* amorphous InGaZnO4 of low density (5.24 g/cm³), Ga atom (bonded to 5 O; 3.81 Å from the defect) at an O vacancy holding one H (charge +1; as H on metal; the missing O was bonded to 2 In and 2 Zn; nearest metals In at 2.0 Å, Zn at 2.2 Å, In at 2.2 Å, Zn at 2.3 Å and Ga at 3.4 Å): LAK on r²SCAN geometries (remark: such values missed their lab check; a learned potential made the glass) ⁷¹Ga NMR quadrupolar coupling parameter C_Q -15.7 MHz